HSE gives Cd2HgZn2S5 (space group No. 8) a calculated smallest direct gap of 1.953 eV.

MVS predicts that the (11-20) surface of CaHgBr2 (space group R-3m) (10.4 Å film) has a calculated band gap of 2.63 eV.

GGA-PBEsol gives the Rb2TcBr2I4 (001) surface (space group No. 12) (film thickness 12.6 Å) (remark: doubtful: a label or description may not fit the structure that was computed) a work function of 5.10 eV.

HSE12 gives Ca2Ag2SeTeF2 (space group No. 99) a calculated band gap of 1.97 eV.

r²SCAN predicts that Sc5Ir4In (space group No. 123) has a volume of 18.0 Å³/atom.

r2SCAN+rVV10 gives Mn6Ge2P (space group No. 189) a net moment of 1.98 μB/atom.

HSE predicts that a Br-for-F substitution (Br_F) in Ag2H2OFI (space group No. 4) (1-in-4 replacement) has a calculated widest gap near the Fermi level of 2.612 eV and a calculated gap between filled and empty levels of 2.612 eV.

HSE predicts that the (110) surface of W5Mo4 (space group I4/mmm) (13.3 Å film) has a density of states within about 0.2 eV of the Fermi level of 0.491 states/eV per atom.

r²SCAN predicts that a neutral As-site vacancy (V_As) (site 4 of 4) in ordered AlP0.5As0.5 (space group No. 160) (supercell size: 48 atoms) has a net spin moment of the cell of 1 μB and a largest spin moment on one atom of 0.084 μB.

DFT-LDA predicts that RbNaMgCdBi2 (space group No. 25) has a volume of 31.4 Å³/atom.

HSE12s gives a neutral Ca-site vacancy (V_Ca) (10-fold site) in Ca5Ag (space group No. 12) (supercell size: 36 atoms) a density of states within about 0.4 eV of the Fermi level of 0.850 states/eV per atom.

GGA-PBEsol gives a Ni-for-Ir substitution (Ni_Ir) in RuIr3 (space group No. 194) (1-in-18 replacement) a density of states within about 0.4 eV of the Fermi level of 1.111 states/eV per atom.